Simulation summary

FeSbO₃ (001) (space group Pnma) / r2SCAN+U / ionization energy: 5.5 eV
BeS₂ (001) (space group P4̄2₁m) / r²SCAN / ionization energy: 6.6 eV
wurtzite beryllium monosulfide (101̄0) (space group P6₃mc) / r2SCAN+rVV10 / ionization energy: 6.6 eV
Ag₂Ge₂Sb₂Se₅S (010) (space group Pc) / r²SCAN / ionization energy: 5.3 eV
TiZr₂HfO₈ (211) (space group P1̄) / r²SCAN / ionization energy: 7.3 eV
orthorhombic lead(II) zirconate (001) / r²SCAN / ionization energy: 5.5 eV
IrAsS (space group Pca21), (010) surface / r2SCAN+rVV10 / ionization energy: 5.6 eV
Ti₂PoO₆ (010) (space group Pnma) / r²SCAN / ionization energy: 6.7 eV
Cs2RbHf3Ge3SbO16 (space group Cmc21), (110) surface / r²SCAN / ionization energy: 4.6 eV
calcium dioxide (101̄) (space group C2/c) / r²SCAN / ionization energy: 5.0 eV
chalcopyrite magnesium silicon arsenide (110) (space group I4̄2d) / r²SCAN / ionization energy: 5.5 eV
Sn₂HgGe₄SiAs₂ (001) (space group I4̄m2) / r²SCAN / ionization energy: 4.3 eV
carbon diselenide (110) (space group I4̄2d) / r2SCAN+rVV10 / ionization energy: 5.5 eV
thallium bismuth disulfide (0001) (space group R3̄m) / r2SCAN+rVV10 / ionization energy: 4.4 eV
VO(PO4) (space group P4/n), (001) surface / r2SCAN+rVV10 / ionization energy: 8.9 eV
W2Si3O12 (space group C2/c), (110) surface / r²SCAN / ionization energy: 7.0 eV
AuAgS₂ (100) (space group C2/m) / r2SCAN+rVV10 / ionization energy: 5.7 eV
lutetium scandium oxide (112̄0) (space group P6₃cm) / r²SCAN / ionization energy: 5.8 eV
IrPt₃NaCs₂Te₆ (0001) (space group R3̄m) / r2SCAN+rVV10 / ionization energy: 2.8 eV
Mg2C3 (space group Pnnm), (011) surface / r²SCAN / ionization energy: 3.7 eV
BaAgSb (space group P63/mmc), (10-12) surface / r²SCAN / ionization energy: 3.4 eV
Sr₅Ge₂N₆ (112̄) (space group C2/c) / r²SCAN / ionization energy: 3.0 eV
Al₃Mg₆Bi₂SbTe₆ (101̄0) (space group P31m) / r2SCAN+rVV10 / ionization energy: 5.2 eV
Be₂SeS (112) (space group P4̄m2) / r2SCAN+rVV10 / ionization energy: 6.4 eV
SnRb₂Cl₂F₂ (010) (space group Pnma) / r2SCAN+rVV10 / ionization energy: 5.4 eV
YBi3Te6 (space group R-3m), (0001) surface / r2SCAN+rVV10 / ionization energy: 5.9 eV
pyrochlore scandium pyrosilicate (110) / r2SCAN+rVV10 / ionization energy: 6.4 eV
GaCsTe₂ (010) (space group C2/c) / r2SCAN+rVV10 / ionization energy: 4.5 eV
BiY₂Se₄ (011) (space group Imma) / r²SCAN / ionization energy: 4.2 eV
K2PdPt3S6 (space group R-3m), (0001) surface / r2SCAN+rVV10 / ionization energy: 3.4 eV
wurtzite beryllium selenide (112̄0) / r2SCAN+rVV10 / ionization energy: 6.2 eV
C6Cl6 (space group P21/c), (101) surface / r2SCAN+rVV10 / ionization energy: 6.3 eV